[HSE06 hybrid DFT] tetragonal Ni3Sn (space group I4/mmm, No. 139): average DOS within approximately ±0.2 eV of the Fermi level = 0.359 states/eV per atom, average Fermi velocity = 6.971 10⁵ m/s
[GGA-PBEsol] tetragonal Ta4NiCo (space group I422, No. 97), ε = +1.5% along [001], all other strain components zero: average DOS within approximately ±0.2 eV of the Fermi level = 0.951 states/eV per atom, ΔE vs. the undeformed cell = 4.291 meV per atom, uniaxial stress (tension positive) = 5.881 GPa
[r2SCAN meta-GGA] tetragonal LaAgGa6 (space group P4/mmm, No. 123): average DOS within approximately ±0.2 eV of the Fermi level = 0.229 states/eV per atom
[GGA-PBEsol] tetragonal Mn2Fe2Ni (space group I4mm, No. 107), ε = +1% along [001], all other strain components zero (remark: doubtful): average DOS within approximately ±0.2 eV of the Fermi level = 1.039 states/eV per atom, spin polarisation of the electronic states near the Fermi level = 24.93 %, max. atomic spin moment m_s = 2.330 μ_B, ΔE vs. the undeformed cell = 1.044 meV per atom, uniaxial stress (tension positive) = 3.156 GPa
[GGA-PBEsol] NbTiSi (space group I4/mmm), on the lattice of ZrTiSi: average DOS within approximately ±0.2 eV of the Fermi level = 0.730 states/eV per atom
[HSE06 hybrid DFT] tetragonal W3Cr5 (space group P4/mmm, No. 123): average DOS within approximately ±0.2 eV of the Fermi level = 0.425 states/eV per atom
[GGA-PBEsol] Nb4N5 (space group I4/m), -1.6% biaxial strain in the (001) plane: average DOS within approximately ±0.2 eV of the Fermi level = 0.202 states/eV per atom, ΔE vs. the undeformed cell = 12.02 meV per atom, average in-plane stress (tensile positive) = -11.39 GPa
[r²SCAN+rVV10] tetragonal Ag5Al (space group P4/mmm, No. 123), -1.5% uniaxial strain parallel to [100]: average DOS within approximately ±0.2 eV of the Fermi level = 0.272 states/eV per atom
[HISS+SOC] orthorhombic ZrV2C (space group Cmcm, No. 63): average DOS within approximately ±0.2 eV of the Fermi level = 0.474 states/eV per atom
[r²SCAN+SOC] hexagonal titanium arsenide (space group P-6m2, No. 187): average DOS within approximately ±0.2 eV of the Fermi level = 0.326 states/eV per atom, max. atomic spin moment m_s = 0.654 μ_B, max. abs. orbital moment on a single atom = 0.018 μ_B
[BLYP] trigonal PtSi4C4Sn (space group P3m1, No. 156), under biaxial strain of +0.5% in the (11-20) plane: average DOS within approximately ±0.2 eV of the Fermi level = 0.144 states/eV per atom, ΔE vs. the undeformed cell = 0.687 meV per atom, average in-plane stress (tensile positive) = 1.708 GPa
[HSE06 hybrid DFT] rhombohedral Zr2PdN (space group R3m, No. 160): average DOS within approximately ±0.2 eV of the Fermi level = 0.483 states/eV per atom, average Fermi velocity = 3.667 10⁵ m/s